Calculated properties

Task: estimate the harmonic transition-state theory on rev-vdW-DF2 result for Mo((CH3)3CN)2(N(CH3)2)2* dissociating to Mo(CH3C(CH2)(CH3)N)((CH3)3CN)(N(CH3)2)2* + H* on Mo(321) with θ(O) = 7.8 nm⁻² (surface cell area 1.67 nm²) (remark: this method missed its lab check on clean surfaces' barriers; the layer rearranges into a higher form than its reference, and a lower one may exist; it may split as it lands; may be too fast, as any rise to the separated fragments isn't counted).
Answer: log₁₀ of the forward rate constant kf (s⁻¹) at 200 °C 6.4, log₁₀ of the forward rate constant kf (s⁻¹) at 300 °C 7.6 and log₁₀ of the forward rate constant kf (s⁻¹) at 400 °C 8.4

Q: What does DFT-r2SCAN give for a Janus monolayer of SnS-type Pb2SSe with the PbS half above and the PbSe half below (polar shift along the rectangular-cell diagonal, fully relaxed) (remark: not checked against measurements)?
A: The energy relative to the polar phase is 1.62 meV per 4-atom cell.

Task: estimate the DFT-PBEsol result for isolated Pt_ad on Ru(0001) (biaxial tension, ε = 3%) (remark: not checked against measurements).
Answer: activation energy for adatom hopping along the easiest direction 0.459 eV

Q: What does ωB97M-V/C-PCM//B3LYP-D4 give for the aqueous cleavage of the Zr-O bond of Zr(OH)3-OZr(OH)3 (a cluster model of ZrO2) by HF2⁻ (no further explicit waters, etchant at 1 mol/L, a path on which the metal first binds the new group) (remark: this method missed its lab check; the change with temperature is unreliable; the metal has fewer neighbors than in many solids, so may react far more easily than its film; the metal may hold too few waters; with so few waters the barrier may be far off; ωB97M-V's barriers on metals are below measured ones; forms with a further bridge, which can be much lower, were left out)?
A: The log₁₀(k_TST/s⁻¹) per bond (80 °C, [etchant] = 1 M) is 1.4.